DFT results

Crystal  Space group  System  Theory  Orbital moment of the most magnetic element [μB]
MnCo3  P-6m2  at the lattice parameters of WCo3  rVV10  0.004